Within HSE06-D3(BJ)//r2SCAN+rVV10, the reaction La* + en(g) → La(en)* (en = ethylenediamine) at a top La atom (originally bonded to 9 F) on LaF3(0001) slab (periodic surface cell, 1.33 nm² in area) (remark: not checked against measurements) is found to have a ΔE_rxn for the ligand-uptake step of -1.63 eV.
Within rev-vdW-DF2//r2SCAN+rVV10, the reaction Al* + F* + HNMe2(g) → Al(NMe2)* + HF(g) at a top Al atom (originally bonded to 5 F) on AlF3 in the amorphous phase (periodic surface cell, 1.39 nm² in area) (remark: not checked against measurements; one site of one small amorphous model) is found to have a ΔE_rxn for the ligand-uptake step of 0.92 eV.
Within ωB97M-V//r2SCAN+rVV10, the reaction Zr* + F* + CH3OH(g) → Zr(OCH3)* + HF(g) at the added Zr atom (originally bonded to 6 F) on β-ZrF4(100) with one extra ZrF4 unit (periodic surface cell, 1.54 nm² in area) (remark: not checked against measurements; a state may be metastable) is found to have a ΔE_rxn for the ligand-uptake step of 0.03 eV.
The reaction Hf* + pyridine(g) → Hf(py)* (py = pyridine) at a top Hf atom (originally bonded to 4 O and 3 Cl) on chlorinated monoclinic HfO2(-111) surface at a Cl coverage of 9.2 nm⁻² (periodic surface cell, 1.31 nm² in area) was studied in HSE06-D3(BJ)//r2SCAN+rVV10 (remark: not checked against measurements; includes the strain of a crowded layer; may include a rearrangement of the surface), where its ΔE_rxn for the ligand-uptake step equals -1.55 eV.
Within HSE06-D3(BJ)//r2SCAN+rVV10, the reaction AlBr2* + F* + HBr(g) → AlBr3* + HF(g) at a top Al atom (originally bonded to 3 O and 3 F) on surface-fluorinated α-Al2O3(0001), 15.3 F nm⁻² (periodic surface cell, 1.37 nm² in area) (remark: not checked against measurements; a state may be metastable) is found to have a ΔE_rxn for the ligand-uptake step of 1.13 eV.
The reaction Al(C2H5)* + F* + Zn(C2H5)2(g) → Al(C2H5)2* + ZnF(C2H5)(g) at a top Al atom (originally bonded to 4 F and 2 O) on AlOF in the amorphous phase (with surface reconstruction, 1.39 nm² surface cell) was studied in r2SCAN+rVV10 (remark: not checked against measurements; a state may be metastable; one site of one small amorphous model), where its ΔE_rxn for the ligand-uptake step equals 1.73 eV.
The reaction ZnBr* + F* + SiBr4(g) → ZnBr2* + SiFBr3(g) at a top Zn atom (originally bonded to 5 F) on ZnF2(110) slab (periodic surface cell, 1.65 nm² in area) was studied in r2SCAN+rVV10 (remark: not checked against measurements), where its ΔE_rxn for the ligand-uptake step equals -0.91 eV.
The reaction Ni* + HCOOH(g) → Ni(HCOO)* + H* (on O) at a top Ni atom (originally bonded to 5 O) on clean NiO(100) surface (periodic surface cell, 1.38 nm² in area) was studied in RPBE//r2SCAN+rVV10 (remark: not checked against measurements), where its ΔE_rxn for the ligand-uptake step equals -0.56 eV.
Within rev-vdW-DF2//r2SCAN+rVV10, the reaction Ga(CH3)2* + F* + Al(CH3)3(g) → Ga(CH3)3* + AlF(CH3)2(g) at a top Ga atom (originally bonded to 6 F) on GaF3(01-12) (6-fold coordinated site) (periodic surface cell, 2.01 nm² in area) (remark: not checked against measurements; a state may be metastable) is found to have a ΔE_rxn for the ligand-uptake step of -0.50 eV.
Within r2SCAN+rVV10, the reaction In(SCH3)2* + CH3SH(g) → In(SCH3)3* + H* (on O) at a top In atom (originally bonded to 5 O) on adsorbate-free In2O3(111) (bixbyite) (periodic surface cell, 1.78 nm² in area) (remark: not checked against measurements; a state may be metastable) is found to have a ΔE_rxn for the ligand-uptake step of -1.20 eV.
The reaction Mo(hfac)* + Hhfac(g) → Mo(hfac)2* + 0.5 H2(g) at the added Mo atom (originally bonded to 4 Mo) on Mo(110) with an adatom (periodic surface cell, 1.75 nm² in area) was studied in rev-vdW-DF2//r2SCAN+rVV10 (remark: not checked against measurements; a state may be metastable), where its ΔE_rxn for the ligand-uptake step equals -3.97 eV.
The reaction Pd(NH3)* + NH3(g) → Pd(NH3)2* at a top Pd atom (originally bonded to 4 Cl) on alpha-PdCl2(110) (periodic surface cell, 1.55 nm² in area) was studied in rev-vdW-DF2//r2SCAN+rVV10 (remark: not checked against measurements), where its ΔE_rxn for the ligand-uptake step equals -1.24 eV.
The reaction GaCl3* + TMEDA(g) → GaCl3(TMEDA)* (TMEDA = tetramethylethylenediamine) at a top Ga atom (originally bonded to 3 O) on bare β-Ga2O3(010) (1.37 nm² cell) was studied in r2SCAN+rVV10 (remark: not checked against measurements; a state may be metastable; the surface is metastable, as it has a lower form), where its ΔE_rxn for the ligand-uptake step equals -0.91 eV.
The reaction Zn(CH3)* + F* + CH4(g) → Zn(CH3)2* + HF(g) at a top Zn atom (originally bonded to 4 F and 1 O) on fluorinated wurtzite ZnO (10-10) surface with an F coverage of 11.9 nm⁻² (periodic surface cell, 1.34 nm² in area) was studied in ωB97M-V//r2SCAN+rVV10 (remark: not checked against measurements; a state may be metastable; the surface is metastable, as it has a lower form), where its ΔE_rxn for the ligand-uptake step equals 1.88 eV.
The reaction Hf* + F* + SiH4(g) → HfH* + SiH3F(g) at a top Hf atom (originally bonded to 6 F) on HfF4(100) slab (periodic surface cell, 1.52 nm² in area) was studied in HSE06-D3(BJ)//r2SCAN+rVV10 (remark: not checked against measurements), where its ΔE_rxn for the ligand-uptake step equals 1.08 eV.
Within ωB97M-V//r2SCAN+rVV10, the reaction In(hfac)* + F* + Hhfac(g) → In(hfac)2* + HF(g) at a top In atom (originally bonded to 6 F) on InF3(01-12) slab (periodic surface cell, 1.17 nm² in area) (remark: not checked against measurements; a state may be metastable; crowded by its periodic images) is found to have a ΔE_rxn for the ligand-uptake step of 0.37 eV.
The reaction Y* + F* + SiH4(g) → YH* + SiH3F(g) at a top Y atom (originally bonded to 8 F) on YF3(010) slab (periodic surface cell, 1.66 nm² in area) was studied in r2SCAN+rVV10 (remark: not checked against measurements), where its ΔE_rxn for the ligand-uptake step equals 1.34 eV.
Within RPBE//r2SCAN+rVV10, the reaction Cu(py)* + pyridine(g) → Cu(py)2* (py = pyridine) at a top Cu atom (originally bonded to 4 Cl) on CuCl2(001) (1.67 nm² cell) (remark: not checked against measurements; a lower magnetic state may exist; a state may be metastable; its electronic state is in doubt) is found to have a ΔE_rxn for the ligand-uptake step of 0.04 eV.
Within r2SCAN+rVV10, the reaction Sc* + NH3(g) → Sc(NH3)* at a top Sc atom (originally bonded to 5 F) on ScF3(100), fivefold site (periodic surface cell, 1.62 nm² in area) (remark: not checked against measurements) is found to have a ΔE_rxn for the ligand-uptake step of -1.82 eV.
The reaction CaCl* + F* + HCl(g) → CaCl2* + HF(g) at a top Ca atom (originally bonded to 7 F) on CaF2(111) slab (periodic surface cell, 1.52 nm² in area) was studied in ωB97M-V//r2SCAN+rVV10 (remark: not checked against measurements), where its ΔE_rxn for the ligand-uptake step equals -0.12 eV.
The reaction Zr(OCH3)* + F* + Si(CH3)3(OCH3)(g) → Zr(OCH3)2* + SiF(CH3)3(g) at a top Zr atom (originally bonded to already come out onto the surface, 6.4 Å from its site, and has 6 F) on F-terminated m-ZrO2(-111) (18.0 F nm⁻²) (with surface reconstruction, 1.33 nm² surface cell) was studied in RPBE//r2SCAN+rVV10 (remark: not checked against measurements; includes a rearrangement of the surface; the surface has many rebuilt forms, and lower ones may exist; the surface is metastable, as it has a lower form), where its ΔE_rxn for the ligand-uptake step equals -0.05 eV.
The reaction Si* + F* + CH3SH(g) → Si(SCH3)* + HF(g) at a top Si atom (originally bonded to 3 O and 1 F) on SiO2(101) (α-cristobalite) with 4.9 F nm⁻² (periodic surface cell, 1.63 nm² in area) was studied in RPBE//r2SCAN+rVV10 (remark: not checked against measurements), where its ΔE_rxn for the ligand-uptake step equals 0.96 eV.
The reaction La(PMe3)* + PMe3(g) → La(PMe3)2* at a top La atom (originally bonded to 8 Cl) on LaCl3(10-10) (1.96 nm² cell) was studied in HSE06-D3(BJ)//r2SCAN+rVV10 (remark: not checked against measurements; a state may be metastable), where its ΔE_rxn for the ligand-uptake step equals -0.02 eV.
The reaction Hf(C2H5)2* + F* + C2H6(g) → Hf(C2H5)3* + HF(g) at a top Hf atom (originally bonded to 6 F) on HfF4(100) (1.52 nm² cell) was studied in HSE06-D3(BJ)//r2SCAN+rVV10 (remark: not checked against measurements), where its ΔE_rxn for the ligand-uptake step equals 2.95 eV.